Simulation summary

Crystal & Space group & System & Functional & Remark & Li 1s BE shift referenced to the lithium-on-gallium defect with charge -2 [eV] \\
\hline
wurtzite GaN & P63mc & In on Ga's site next to Li on Ga's site, charge -2, atom: Li with 4 N at 2.00 to 2.04 Å, part of the defect & PBEsol ΔSCF on r2SCAN geometries & such values missed their lab check, which had only other elements & -0.04 \\